According to r2SCAN + T-matrix and Boltzmann transport, Al at the C position in β-carborundum (defect density 1e20 cm-3, +1 charge state, 2 unpaired spins, electron-phonon scattering not included) (remark: this method missed its lab check on dopants that give free carriers; leaves out scattering by the defect's spin or reorientation; rough, as its electronic state depends on the k-points) has a mean phonon-defect scattering rate at 2 THz (mass perturbation only) of 0.019 ns⁻¹, a mean phonon-defect scattering rate at 3 THz (mass perturbation only) of 0.10 ns⁻¹, a mean phonon-defect scattering rate at 4 THz (mass perturbation only) of 0.38 ns⁻¹, a mean phonon-defect scattering rate at 6 THz (mass perturbation only) of 2.7 ns⁻¹, a mean phonon-defect scattering rate at 8 THz (mass perturbation only) of 15 ns⁻¹ and a mean phonon-defect scattering rate at 12 THz (mass perturbation only) of 11 ns⁻¹.

According to r2SCAN+rVV10, the ligand transfer F* + BCl3 → Cl* + BFCl2, which hands Cl to a top Hf atom (originally bonded to 5 F and 3 O) on fluorinated monoclinic HfO2(-111), with 18.3 F per nm² (1.31 nm² cell) (remark: the starting site has a lower form; the surface is metastable, as it has a lower form) has a Cl-Hf separation at the saddle point (bond formed in the reaction) of 2.45 angstrom, a B-F separation at the saddle point (bond formed in the reaction) of 1.43 angstrom, a r(B-Cl) at the TS, bond broken of 2.36 angstrom, a r‡(F-Hf), shorter of two cleaved bonds of 2.19 angstrom, a F-Hf interatomic distance at the saddle point, longer of two bonds the reaction breaks of 3.53 angstrom and a minimum possible magnitude of the TS imaginary frequency of 123 cm⁻¹.